formula & space group & system & functional & remark & result \\
\hline
CuAl2 & I4/mcm & isolated [110] wire in vacuum, 0.49 nm in diameter,, 11 atoms per repeat, as Al7Cu4, 300 K, current along the wire & RPBE on rescaled r2SCAN geometries & not checked against measurements; partly reconstructed from the ideal cut & ballistic quantum conductance at ΔEF = -0.2 eV 2.23 G₀; ballistic quantum conductance at ΔEF = -0.1 eV 2.38 G₀; ballistic quantum conductance at ΔEF = +0.1 eV 2.08 G₀; ballistic quantum conductance at ΔEF = +0.2 eV 2.25 G₀ \\
TiC(100) at zero adsorbate coverage & - & etch step HF(g) → F (on 1 Ti) + H (on 1 C) (HF breaking its H-F bond), 1.21 nm² cell & r2SCAN+rVV10 & not checked against measurements & forward activation barrier starting from the adsorbed reactant 0.02 eV; transition-state energy vs. reactants at infinite separation -0.53 eV; transition-state energy relative to the final state, ETS − EFS 0.75 eV \\